ωB97M-V//ωB97X-D3(BJ) run on gaseous Pd(Me-amd), name: (N,N'-dimethylacetamidinato)palladium (remark: not checked against measurements) finished: adiabatic ionization potential = 6.65 eV
ωB97M-V//ωB97X-D3(BJ) run on gaseous SeH(NHtBu), name: (tert-butylamido)hydridoselenium (remark: not checked against measurements; the ion is at best metastable) finished: adiabatic ionization potential = 7.71 eV
ωB97M-V//ωB97X-D3(BJ) run on gaseous La(NH2)(OEt), name: amido(ethoxo)lanthanum (remark: not checked against measurements) finished: adiabatic ionization potential = 4.68 eV
ωB97M-V//ωB97X-D3(BJ) run on gaseous SbMe(NEt2), name: (diethylamido)(methyl)antimony (remark: not checked against measurements) finished: adiabatic ionization potential = 6.28 eV